DFT results

hexagonal B₆HfSc₂ (P6/mmm) was studied in r2SCAN+SOC (remark: doubtful: it includes the strain energy of another functional's geometry), where its ΔHf equals -1.0 eV atom⁻¹.

Within HSE06, rhombohedral B₂GeMgO₆ (R-3) is found to have a ΔHf of -2.4 eV atom⁻¹.

Within r2SCAN, monoclinic CuMg₂Si₄Sr₂Zn₃ (Cm) is found to have a ΔHf of -0.3 eV atom⁻¹.

BaAg2In2 (P4/nmm) was studied in PBEsol, where its ΔHf equals -0.3 eV atom⁻¹.

Within r2SCAN+SOC, monoclinic F₆SrZn₂ (C2/m) is found to have a ΔHf of -3.1 eV atom⁻¹.

Within PET-OMat-S (machine-learned potential), Mo12Sn3Pb (Fm-3) is found to have a ΔHf of 0.2 eV atom⁻¹.

orthorhombic Cs₂Li₂Se₄Ti (C222) was studied in HSE06, where its ΔHf equals -1.5 eV atom⁻¹.

tetragonal O₄SiTi (P-42₁m) was studied in MACE-MPA-0+D3(BJ) (machine-learned potential), where its ΔHf equals -3.0 eV atom⁻¹.

Within MACE-MPA-0 (machine-learned potential), orthorhombic CaO₂Zn (Pmmn) is found to have a ΔHf of -2.2 eV atom⁻¹.

tetragonal Cu₄Pt₅W (P4/mmm) was studied in r2SCAN+SOC (remark: doubtful: it includes the strain energy of another functional's geometry), where its ΔHf equals -0.2 eV atom⁻¹.

Within PET-MAD-S 1.6 (machine-learned potential), monoclinic Cd₄Hg₂Se₅Te (Cm) is found to have a ΔHf of -0.6 eV atom⁻¹.

Within BEEF-vdW, Rb2ZnAsH (P21/m) (remark: doubtful: it includes the strain energy of another functional's geometry) is found to have a ΔHf of -0.4 eV atom⁻¹.

Within MACE-MPA-0 (machine-learned potential), Rb2SrZn2Se2S2 (Cm) is found to have a ΔHf of -1.2 eV atom⁻¹.

Within HSE06, cubic Al₃InPt₄Ta₄ (P-43m) is found to have a ΔHf of -0.8 eV atom⁻¹.

Within mBEEF, rhombohedral MgPb₂S₅Sn₂ (R3m) (remark: doubtful: it includes the strain energy of another functional's geometry) is found to have a ΔHf of -0.6 eV atom⁻¹.

Within SevenNet-l3i5+D3(BJ) (machine-learned potential), monoclinic In₂S₃Se₂ (C2/m) is found to have a ΔHf of -0.3 eV atom⁻¹.

triclinic Ag₄Ga₄SSe₇ (P1) was studied in PBEsol, where its ΔHf equals -0.4 eV atom⁻¹.

hexagonal AsPtSr (P-6m2) was studied in r2SCAN+SOC (remark: doubtful: it includes the strain energy of another functional's geometry), where its ΔHf equals -1.1 eV atom⁻¹.

Sb2TeSe2 (C2/m) was studied in r2SCAN+D3(BJ), where its ΔHf equals -0.2 eV atom⁻¹.

NiAg8 (I4/mmm) was studied in PET-OMat-S (machine-learned potential), where its ΔHf equals 0.1 eV atom⁻¹.

Within PBEsol, rhombohedral Ba₃Fe₂O₈ (R-3m) is found to have a ΔHf of -2.1 eV atom⁻¹.

Within SevenNet-0 (machine-learned potential), tetragonal Mn₄Nb₅W (P4/mmm) is found to have a ΔHf of -0.1 eV atom⁻¹.

6H-BaFeO₃ (P6₃/mmc) was studied in LDA (remark: doubtful: it includes the strain energy of another functional's geometry), where its ΔHf equals -2.4 eV atom⁻¹.

MoRh8 (I4/mmm) was studied in r2SCAN, where its ΔHf equals -0.1 eV atom⁻¹.

M-NbO₄Y was studied in PBEsol, where its ΔHf equals -3.3 eV atom⁻¹.

Within HSE06, trigonal Al₄Cu₅Ni (P3m1) (remark: doubtful: it includes the strain energy of another functional's geometry) is found to have a ΔHf of 0.0 eV atom⁻¹.

Within PBEsol, ZnCuAl4O8 (F-43m) is found to have a ΔHf of -2.5 eV atom⁻¹.

Within HSE06+D3(BJ), monoclinic GeO₆Pd₂ (C2/m) (remark: doubtful: it includes the strain energy of another functional's geometry) is found to have a ΔHf of -0.7 eV atom⁻¹.

Nb2CuSi2 (Immm) was studied in r2SCAN, where its ΔHf equals -0.6 eV atom⁻¹.

orthorhombic Hf₆In₅Sb (Cmmm) was studied in AM05 (remark: doubtful: it includes the strain energy of another functional's geometry), where its ΔHf equals -0.2 eV atom⁻¹.

cubic AsRhZr (F-43m) was studied in PET-OMat-S (machine-learned potential), where its ΔHf equals -1.0 eV atom⁻¹.

Within LDA, Mg2GaAl2 (P2/m) (remark: doubtful: it includes the strain energy of another functional's geometry) is found to have a ΔHf of 0.0 eV atom⁻¹.